Calculated properties

According to r²SCAN with semicore states, an O atom (bonded to 2 In and 2 Ga at 1.95 to 2.32 Å) in amorphous In-Ga oxide (In:Ga = 2:1) (defect-free, quenched sample 7) (remark: such values missed their lab check; a learned potential made the glass) has an oxygen-17 quadrupolar coupling C_Q of 3.12 MHz.
According to r²SCAN with half a core hole, an O atom (neighbours Ga at 1.88 Å (which has 4 O), Ga at 1.88 Å (5 O), In at 2.20 Å (5 O); 2.26 Å from the defect) at an O vacancy (charge +2; the missing O was bonded to 2 In and 2 Ga; nearest metals In at 2.0 Å, Ga at 2.3 Å, Ga at 2.4 Å, In at 2.5 Å and In at 3.5 Å) in amorphous In-Ga oxide (In:Ga = 1:2) (remark: such values missed their lab check; a learned potential made the glass) has an O K-edge XAS onset shift vs. the same atom in the defect-free structure of -0.54 eV and an O K-edge absorption centroid shift relative to the same atom without the defect of 0.16 eV.
According to DFT (r2SCAN), As on Ga's site next to Mg on Ga's site in zinc-blende GaAs (space group F-43m) (in its lowest form at each charge) has a relaxation volume in charge state 0 of 14.6 Å³, a min. slope of formation energy vs. (001) biaxial tensile strain across orientational variants of the defect, charge 0 of -76 meV/%, a max. slope of formation energy vs. (001) biaxial tensile strain across orientational variants of the defect, charge 0 of -75 meV/%, a strain derivative of the defect formation energy for uniaxial stress along [110] (tensile strain positive), charge state 0, minimum over defect orientations of -49 meV/% and a strain sensitivity of the defect formation energy under [110] uniaxial tensile stress, signed maximum over orientations (q = 0) of -25 meV/%.
According to r²SCAN+rVV10//rev-vdW-DF2, c-CH(SiI₃)CHCHCHCH adsorbed on HfSi(210) with Si termination (cell axes b < c < a) (remark: the same calculation in rev-vdW-DF2 missed its lab check on binding energies) has a Gibbs adsorption energy within the harmonic approximation at 200 °C and 10 Pa of -1.14 eV, a Gibbs adsorption energy within the harmonic approximation at 300 °C and 10 Pa of -0.83 eV and a Gibbs adsorption energy within the harmonic approximation at 400 °C and 10 Pa of -0.53 eV.
At the r²SCAN-D4/SMD//B3LYP-D4 level, the aqueous cleavage of the Si-H bond of SiH-H on an edge of a ten-atom cage cut from silicon and capped with H, as on a (100) face (a cluster model of silicon) by HF with H3O⁺ (extra explicit H2O: 3, etchant: 1 mol/L, preassociated, pathway: direct, no adduct) (remark: this method missed its lab check; the change with temperature is unreliable) shows a log10 of the Eyring rate constant per bond (s⁻¹) at 80 °C and 1 M preassociated etchant of -2.3.
According to ωB97X-D3(BJ), the saddle point of the gas-phase protolysis reaction MoOCl₃ + (CH₃)₂NNH₂ → MoO(CH₃N(CH₃)NH)Cl₂ + HCl (on the doublet potential energy surface) has a magnitude of the imaginary wavenumber of 667 1/cm, an overall charge on the first reactant's atoms by Hirshfeld (stockholder) partitioning of -0.37 e and a spin density summed over the first reactant's atoms of 0.97.
According to HSE06-D3(BJ)//r²SCAN+rVV10, a neutral N atom on C's site in H-covered diamond(111) (0.88 nm² cell) (remark: a carrier lies partly on the slab's underside; includes a rearrangement of the surface; its k-points omit Γ, so the gap may be too wide) has a calculated band gap of the slab model including surface states for N located in the second atomic layer of 1.63 eV, an E_HOMO − E_vac of the slab with N in the second atomic layer of -2.32 eV, a LUMO of the slab with N in the second atomic layer vs. vacuum of -0.69 eV, a calculated gap of the thin slab with its surface states (with N in the third atomic layer) of 1.90 eV, a highest occupied level of the slab (with N in the third atomic layer, relative to vacuum) of -2.83 eV and a lowest unoccupied level of the slab (with N in the third atomic layer, relative to vacuum) of -0.94 eV.
At the hybrid DFT (HSE06) level, a copper interstitial defect in alpha-Al₂O₃ (total spin moment of 1 μB in the +2 charge state and 0 μB in the +1 charge state) shows an offset ΔQ of the potential energy curve minima for charge states +2 and +1 of 1.39 amu^½ Å and a max. atomic displacement, +2/+1 of 0.13 angstrom.
According to DFT (PBEsol), Rh_6 cluster on β-Si₃N₄(10-10) with 4.5 NH₂ and 4.5 NH groups per nm² (most stable configuration found, no reaction with the surface) (remark: the same calculation in r2SCAN+rVV10 missed its lab check; an atom lies within the surface; may include a change of the surface itself) has an energy gain per atom on clustering of isolated adatoms (positive if clustering is favorable) of 1.51 eV.
According to HSE06 on r²SCAN geometries, cleavage on the (110) plane of BAs (space group F-43m) (cut between atomic planes 1.69 Å apart, with B and As outermost on both sides) (remark: not checked against measurements) has an ideal work of separation to form two surfaces relaxed with (1×1) periodicity of 3.29 J/m².
According to hybrid DFT (HSE06), the fluorine–carbon complex (F_O–C_O) in ordered Hf₀.₅Zr₀.₅O₂ (space group Pc) (polar orthorhombic phase, Hf and Zr in alternate (001) planes, charge 0, spin 1/2, on the O site with 1 Hf and 2 Zr at a mean 2.11 Å and the O site with 2 Hf and 2 Zr at a mean 2.19 Å, about C1 symmetry, nucleus: Zr with 6 O at 2.04 to 2.32 Å and 1 C at 2.22 Å, 2.22 Å from the atom with the most spin) (remark: this charge is never the stable one; the isotropic part lacks core polarization) has a b(⁹¹Zr) (axial hf coupling, A∥ = a + 2b) of -7.84 MHz.
At the rev-vdW-DF2 level, the band of the C-H stretch of CH bonded to two C and Ir (the lower in wavenumber of 2 such; one mode per cell) at the reacting site after the step RuCp2 → Ru(C5H5)* + C5H5* on iridium(111) carrying a quarter monolayer of oxygen in fcc hollows, (2×2) (slab model with a cell area of 1.0 nm²) (remark: the product may have lower forms) shows an average length of the stretching bonds of 1.097 angstrom.